Computed values

We ran r²SCAN on CrFeCo₂ (space group P4/mmm, #123) and found that its interband ε2 (3 eV) is 19 and its interband ε2 (5 eV) is 6.6.
We ran r²SCAN on La₁₀Sn₄O₃ (space group I4/mmm, #139) and found that its interband ε2 (3 eV) is 10 and its interband ε2 (5 eV) is 7.9.